DFT results

C14H28CoN2O12 in P-1 was studied in r²SCAN+U+rVV10, where its average volume per atom equals 8.6 A^3/atom.
Within r2SCAN, Al₃GaAu₄La₂ in P-4m2 is found to have an average volume per atom of 20.8 A^3/atom.